We ran DFT-PBE on the (11-20) surface of PtIr in R-3m (8.2 Å film) and found that its work function is 5.2 eV.
When an ultrathin sheet of 1T-titanium diselenide (thickness of 2 layers) is calculated with r2SCAN+D3(BJ)-ATM, the work function is 5.5 eV.
We ran DFT-PBEsol on the Li2AgSn(110) surface in F-43m (slab thickness = 9.3 Å) and found that its work function is 4.2 eV.
When the PtNiSi2(010) surface in Pmc2_1 (slab thickness = 17.6 Å) is calculated with DFT (LDA), the work function is 4.9 eV.
We ran DFT-PBE on a (001) slab of Ni3In2Sb2 (thickness: approx. 10 Å, indexing: ordered cell) and found that its work function is 4.5 eV.
When the TaMoGe2Si2(100) surface in C2/m (slab thickness = 8.1 Å) is calculated with DFT-PBEsol, the work function is 4.2 eV.
When the tetragonal diiron arsenide(100) surface in P4/nmm (slab thickness = 7.3 Å) is calculated with r2SCAN+rVV10, the work function is 4.7 eV.
We ran DFT (LDA) on an ultrathin sheet of PdNb2S6 in C2/m (1-layer slab) and found that its work function is 6.0 eV.
We ran optB88-vdW on the (010) surface of La2PtAu in Amm2 (7.9 Å film) and found that its work function is 2.5 eV.
We ran DFT-PBEsol on the (100) surface of Zr2Co2In in P4/mbm (10.6 Å film) and found that its work function is 3.6 eV.
We ran DFT-PBEsol on the RuCuAl4(101) surface in P4/mmm (slab thickness = 13.4 Å) and found that its work function is 4.3 eV.
We ran DFT-r2SCAN on the CoCuAl2(110) surface in P4/mmm (slab thickness = 6.1 Å) and found that its work function is 4.8 eV.
We ran DFT-PBE on the Ni2Cu(100) surface in I4/mmm (slab thickness = 6.2 Å) and found that its work function is 4.6 eV.
Measurements on VN (Fm-3m) find a work function of 3.56 eV. We ran DFT-PBEsol on the WC-type vanadium nitride(11-20) surface in P-6m2 (slab thickness = 8.1 Å) and found that its work function is 4.1 eV.
When a sheet of CdI2-type FeBr2 in P-3m1 (1 layer) is calculated with RPBE, the work function is 5.0 eV.
We ran DFT-r2SCAN on the trititanium pentoxide(001) surface in Cmcm (slab thickness = 9.7 Å) and found that its work function is 3.0 eV.